r2SCAN+rVV10 run on SnY2I2 (space group R-3m, no. 166) finished: density = 5.22 g/cm³, energy above competing phases = -27 meV/atom, cohesive energy = 4.33 eV/atom